DFT results

- Sr₂AlGeP (No. 11): r2SCAN+rVV10 phonon contribution to the Helmholtz free energy (T = 50 K) 31 meV per atom, phonon contribution to the Helmholtz free energy (T = 100 K) 27 meV per atom, phonon contribution to the Helmholtz free energy (T = 200 K) 6 meV per atom, phonon contribution to the Helmholtz free energy (T = 298 K) -26 meV per atom, phonon contribution to the Helmholtz free energy (T = 600 K) -165 meV per atom, phonon contribution to the Helmholtz free energy (T = 1000 K) -408 meV per atom
- W2N (P63/mmc), at 600 K: DFT (r2SCAN) ω at 50% κ_ph accumulation 135 cm-1, ω at 90% κ_ph accumulation 187 cm-1